DFT results

Within DFT (PBEsol), Al9Rh5Cu (#146) is found to have an average DOS within approximately ±0.4 eV of the Fermi level of 0.433 states/eV per atom and a mixing energy relative to Cu2Al3 and Rh2Al3 in the P-3m1 structure of -39.65 meV atom⁻¹.